DFT results

initially bare Ru(0001), after adsorbing 1.3 H per nm², 0.76 nm² cell | r2SCAN+rVV10 | no. of broken back bonds (whole cell) 0.0
α-MoO3(010) (initially bare) at a coverage of 7.0 HF/nm², 1.29 nm² cell | r2SCAN+rVV10 (remark: a rebuilt layer, which a real surface needn't reach; the slab may be too thin) | no. of broken back bonds (whole cell) 5
a rearranged form of bare β-Si3N4(0001), after replacing 2.7 N per nm² by 3 Cl each, 1.50 nm² cell | r2SCAN+rVV10 (remark: a rebuilt layer, which a real surface needn't reach) | no. of broken back bonds (whole cell) 3
(10-10) surface of wurtzite ZnO with 6.0 HCl per nm² adsorbed on the bare surface, 1.34 nm² cell | r2SCAN+rVV10 | no. of broken back bonds (whole cell) 0.0
initially bare TiN(100), after replacing 8.4 N per nm² by 2 O each, 0.71 nm² cell | r2SCAN+rVV10 (remark: a rebuilt layer, which a real surface needn't reach) | no. of broken back bonds (whole cell) 6
α-cristobalite SiO2(101) precovered with 4.9 F/nm², with 1.8 O/nm² each then replaced by 2 F, 1.63 nm² cell | r2SCAN+rVV10 | no. of broken back bonds (whole cell) 0.0
Cl adsorbed on clean Al(111), coverage 1.2 nm⁻², 0.83 nm² cell | r2SCAN+rVV10 | no. of broken back bonds (whole cell) 0.0
a rearranged form of fluorinated rutile TiO2(110), with terminal F and bridging F, after adsorbing 5.2 HF per nm², 1.15 nm² cell | r2SCAN+rVV10 (remark: a rebuilt layer, which a real surface needn't reach; sensitive to the slab's thickness) | no. of broken back bonds (whole cell) 18
initially bare Cu(110), after adsorbing 16.7 O per nm², 0.72 nm² cell | r2SCAN+rVV10 (remark: a rebuilt layer, which a real surface needn't reach; r2SCAN+rVV10's magnetism here may be an artefact) | no. of broken back bonds (whole cell) 46
initially clean Si(100)-p(2×2) with buckled dimers after adsorption of 3.4 Cl atoms per nm², 1.18 nm² cell | r2SCAN+rVV10 | no. of broken back bonds (whole cell) 0.0
fluorinated MgO(111) (13.1 bridging F/nm²) after O → 2 F exchange at 6.6 sites per nm², 0.92 nm² cell | r2SCAN+rVV10 (remark: a rebuilt layer, which a real surface needn't reach) | no. of broken back bonds (whole cell) 6
4H-SiC(0001), with one H on each top Si atom, after adsorbing 3.1 HCl per nm², 0.98 nm² cell | r2SCAN+rVV10 (remark: a rebuilt layer, which a real surface needn't reach; on the hexagonally stacked one of this polytype's two terraces) | no. of broken back bonds (whole cell) 3
hydroxylated monoclinic-phase HfO2(-111) with 2.3 terminal OH/nm² and 2.3 bridging OH/nm², after adsorbing 4.6 HCl/nm², 1.31 nm² cell | r2SCAN+rVV10 | no. of broken back bonds (whole cell) 0.0
previously adsorbate-free (110) face of rutile-structure SnO2 loaded with 2.3 HCl per square nanometer, 1.29 nm² cell | r2SCAN+rVV10 (remark: sensitive to the slab's thickness) | no. of broken back bonds (whole cell) 0.0
NiAl (110) surface, bare before adsorption, with 13.0 × 10¹⁴ I atoms/cm² adsorbed, 0.92 nm² cell | r2SCAN+rVV10 (remark: a rebuilt layer, which a real surface needn't reach) | no. of broken back bonds (whole cell) 20
H adsorbed on clean Ni(100), coverage 1.0 nm⁻², 0.96 nm² cell | r2SCAN+rVV10 | no. of broken back bonds (whole cell) 0.0